When tellurium-site antimony (site 3 of 3) in ZrMoSeTe3 [P3m1, No. 156] (1/12 substitution) is calculated with PET-OMat-S (machine-learned potential) (remark: doubtful: it includes the strain energy of another functional's geometry), the substitution energy E_sub is 1.09 eV.
When Na substituting for Li in Li2CuAs [P-3m1] (1 in 36) is calculated with PET-OMAD-S (machine-learned potential), the substitution energy E_sub is 0.76 eV.
We ran BEEF-vdW on Bi substituting for Hf in Ba3Hf2ZrO9 [P-3m1] (1 in 6) (remark: doubtful: it includes the strain energy of another functional's geometry) and found that its substitution energy E_sub is 8.67 eV.
When silicon-site aluminum (next to 6 Mo, 3 Si and 1 Ti) in Ti2Mo4Si5 [C2/c, No. 15] (1/20 substitution) is calculated with PET-OMAD-S (machine-learned potential), the substitution energy E_sub is 0.65 eV.